crystal, case, theory, remark, result
a free-standing (100) film of 5 cation layers cut from polar orthorhombic (Pca21) HfO2, "polar axis c, bare", r2SCAN+rVV10, not checked against measurements, "layer-averaged bond length for cation layer 1 (layer 1 outermost, both faces averaged) 2.044 Å; layer-averaged bond length for cation layer 2 (layer 1 outermost, both faces averaged) 2.104 Å; layer-averaged bond length for cation layer 3 (layer 1 outermost, both faces averaged) 2.114 Å"
"slab model of the monoclinic ZrO2 (-111) surface (P21/c, free-standing, 5 cation layers)", each face with 2 O exchanged for NH per 44 Å², r2SCAN+rVV10, not checked against measurements, "layer-averaged bond length for cation layer 1 (layer 1 outermost, both faces averaged) 2.152 Å; layer-averaged bond length for cation layer 2 (layer 1 outermost, both faces averaged) 2.145 Å; layer-averaged bond length for cation layer 3 (layer 1 outermost, both faces averaged) 2.140 Å"
"free-standing Hf0.5Zr0.5O2 slab (parent phase: polar orthorhombic Pca21, orientation: (001), cation layers: 6)", "each surface loses 1 O per 26 Å² cell and gains 2 F per atom lost, polar direction c, Hf and Zr ordered in alternate layers, face polarities refer to the film as cut", r2SCAN+rVV10, "not checked against measurements; the film left that phase as it relaxed, and what it became depends on the search", layer-averaged bond length for cation layer 1 (layer 1 at the positive polar face) 2.081 Å; layer-averaged bond length for cation layer 2 (layer 1 at the positive polar face) 2.136 Å; layer-averaged bond length for cation layer 3 (layer 1 at the positive polar face) 2.133 Å; layer-averaged bond length for cation layer 4 (layer 1 at the positive polar face) 2.132 Å; layer-averaged bond length for cation layer 5 (layer 1 at the positive polar face) 2.131 Å; layer-averaged bond length for cation layer 6 (layer 1 at the positive polar face) 2.090 Å
unsupported (110) nanosheet of 9 cation layers taken from cubic rock-salt ZnO (Fm-3m), zero adsorbate coverage, r2SCAN+rVV10, not checked against measurements, "layer-averaged bond length for cation layer 1 (layer 1 outermost, both faces averaged) 2.073 Å; layer-averaged bond length for cation layer 2 (layer 1 outermost, both faces averaged) 2.105 Å; layer-averaged bond length for cation layer 3 (layer 1 outermost, both faces averaged) 2.134 Å; layer-averaged bond length for cation layer 4 (layer 1 outermost, both faces averaged) 2.127 Å; layer-averaged bond length for cation layer 5 (layer 1 outermost, both faces averaged) 2.131 Å"
freestanding anatase (I41/amd) TiO2 (001) slab with 6 cation layers, "2 by 2 cell, each surface having taken up 6 H2O for every 57 Å²", r2SCAN+rVV10, not checked against measurements; some molecules are loosely bound and turn easily; sensitive to the arrangement of H, average bond length in cation layer 1 from the surface with the higher vacuum level 1.942 Å; average bond length in cation layer 2 from the surface with the higher vacuum level 1.947 Å; average bond length in cation layer 3 from the surface with the higher vacuum level 1.944 Å; average bond length in cation layer 4 from the surface with the higher vacuum level 1.944 Å; average bond length in cation layer 5 from the surface with the higher vacuum level 1.946 Å; average bond length in cation layer 6 from the surface with the higher vacuum level 1.938 Å
"free-standing α-Al2O3(0001) slab (corundum, R-3c) with 8 cation layers", "indexing cell 4.8 Å × 4.8 Å × 13.0 Å, H2O uptake of 1 per 20 Å² per side", r2SCAN+rVV10, not checked against measurements, "layer-averaged bond length for cation layer 1 (layer 1 outermost, both faces averaged) 1.820 Å; layer-averaged bond length for cation layer 2 (layer 1 outermost, both faces averaged) 1.898 Å; layer-averaged bond length for cation layer 3 (layer 1 outermost, both faces averaged) 1.899 Å; layer-averaged bond length for cation layer 4 (layer 1 outermost, both faces averaged) 1.898 Å"